Calculated properties

Y2NiSi3 [P6/mmm]; r²SCAN (remark: metallic, and in good metals electrons carry most of the heat); bulk over shear modulus 1.38; longitudinal sound speed 6.75 km/s; transverse sound speed 4.10 km/s; mean sound speed 4.53 km/s; Debye temperature 510 K; minimum lattice thermal conductivity 1.2 W/(m K)